Simulation summary

monoclinic MnWO7Se (P21/c)
functional: HSE06+D3
calculated E_gap: 2.78 eV

InNbO3 (Pbca)
functional: r2SCAN
crystallographic density Dx: 5.60 g/cm³
signed distance to the hull of all other phases (positive above): 23 meV/atom
atomization energy per atom: 5.80 eV atom⁻¹